DFT results

Compound & Symmetry & Functional & Volume per atom [A^3/atom] \\
\hline
orthorhombic ordered In0.25Ga0.75As & Amm2 & r²SCAN & 24.2 \\